Simulation summary

When double perovskite LiBa₂OsO₆ is calculated with r2SCAN meta-GGA, the net magnetization is 0.1 μB per atom. We ran r²SCAN+rVV10 on Ag₂HgGeSe₂S₂ (P1) and found that its net magnetization is 0.0 μB per atom. We ran r²SCAN+rVV10 on Bi₂O₂Se (I4/mmm) and found that its net magnetization is 0.0 μB per atom. When BaPtIn₆ (P4/mmm) is calculated with r²SCAN+rVV10, the net magnetization is 0.0 μB per atom. We ran r2SCAN meta-GGA on UTaO₅ (P222₁) and found that its net magnetization is 0.0 μB per atom. We ran HSE06 hybrid DFT on Ba₄Nb₂O₉ (P6₃/m) and found that its net magnetization is 0.0 μB per atom. When MoSi (P4/nmm) is calculated with r2SCAN meta-GGA, the net magnetization is 0.0 μB per atom. When In36RuTe17Se18 (Cm) is calculated with r²SCAN+rVV10, the net magnetization is 0.0 μB per atom. When BaPt2In2 (I4/mmm) is calculated with r²SCAN+rVV10, the net magnetization is 0.0 μB per atom. We ran r²SCAN+U on RaNiO₃ (P6₃/mmc) and found that its net magnetization is 0.0 μB per atom. We ran r²SCANh on ZrTi15O32 (P-4m2) and found that its net magnetization is 0.0 μB per atom. We ran r2SCAN meta-GGA on CuMg₂IrO₆ (P1) (remark: the magnetic order is undecided) and found that its net magnetization is 0.0 μB per atom.